formula; symmetry; system; lab value; theory; remark; computed band gap [eV]
AuAg; R-3m; -; -; WC; -; 0.0
Cu2ZnGeTe4; I-4; -; -; r2SCAN; doubtful: the gap is so narrow that the bands may be crossed or inverted; 0.0
Pd3InSn2; P-6m2; under 1 GPa; -; PBEsol; -; 0.0
Li2N2C2SO; Pm; -; -; HSE06+D3(BJ); -; 5.3
Hf2CoNiSi4; Pm; keeping the Ti2CoNiSi4 lattice; -; HSE06; -; 0.0
Zr5C4O; R-3m; -; -; HSE12s; -; 0.0
Sr2AuAsO6; C2/m; -; -; HSE06; -; 3.3
indium digermanate; Fd-3m; biaxially strained by -1.5% in the (111) plane; unstrained In2Ge2O7 (C2/m): band gap 4.43 eV; PBE0; -; 4.0
disilver dichromate; C2/m; -; -; r2SCAN; -; 0.9
Li3Mg; Fm-3m; keeping the Li3Tl lattice; -; HSE06; -; 0.0
PbGeP2; I-42d; -; -; LDA; -; 0.0
CaTiCl6; R-3m; -; -; PBEsol; -; 2.0
Pd5Ag2Te; I4mm; +2.4% uniaxial strain along [001]; -; HISS; -; 0.0
Sr2PtAl; R3m; biaxially strained by -1.2% in the (0001) plane; -; HSE06; -; 0.0
indium gallium zinc oxide; R3m; biaxially strained by +1% in the (10-10) plane; unstrained InGaZnO4 (R-3m): band gap 3.5 eV (single crystal); HSE06; -; 2.9
ordered Zr0.75Ti0.25O2; P-43m; biaxially strained by +1.2% in the (001) plane; -; DD-r2SCANH; -; 5.5
MgScAl6; P4/mmm; -; -; revTPSS; -; 0.0
AgSn2InTe4; P2/m; biaxially strained by +1.5% in the (100) plane; -; r2SCAN; -; 0.0
Pb5CdSe3Te3; P3m1; -1.5% biaxial strain in the (11-20) plane; -; HSE06; -; 0.9
ordered Ga0.75Al0.25As0.625Sb0.375; R3m; keeping the Ga6Al2P5Sb3 lattice; -; HSE06; -; 0.6
Rh4NiPt5; P3m1; keeping the Rh4NiCu5 lattice; -; r2SCAN+rVV10; -; 0.0
CaHfPb2O6; F-43m; -; -; r2SCAN+rVV10; -; 3.3
NaCdI3; R-3; biaxially strained by +2% in the (0001) plane; -; HSE06; -; 3.2
InCuFe2S4; I-42m; -; -; PBEsol; -; 0.0
C9H8INO2S; P-1; under 6 GPa; -; r2SCAN50+SOC; -; 5.5
C20H20S2; P-1; at 2 GPa; -; r2SCAN0; -; 4.1
In3S4; C2/m; -; -; r2SCAN+D4; -; 0.0
Mg3SnSeTe3; R3m; -; -; r2SCAN-L; -; 0.5
Mg3Nb2O8; C2/m; ε = -3% along [100], all other strain components zero; -; HSE06; -; 5.9
Rb2KAg3Sb2; R-3m; +2% biaxial strain in the (10-10) plane; -; GW (G0W0 from r2SCAN); -; 2.0
Fe3Co4Ga2; P-3m1; -; -; HISS; -; 0.0
Ca4Sb2S; I-42d; under biaxial strain of +1% in the (001) plane, other dimensions fixed; -; HSE06; -; 1.8